Pd5GaP (space group P4/mmm) by r²SCAN => states at the Fermi level per eV per atom of its element (Pd 4d) 0.082, states at the Fermi level per eV per atom of its element (Ga 4s) 0.038, states at the Fermi level per eV per atom of its element (Ga 4p) 0.13, states at the Fermi level per eV per atom of its element (P 3p) 0.14
Ga$_{3}$InAu$_{4}$La$_{2}$ (space group P-4m2) by r²SCAN => states at the Fermi level per eV per atom of its element (Ga 4p) 0.57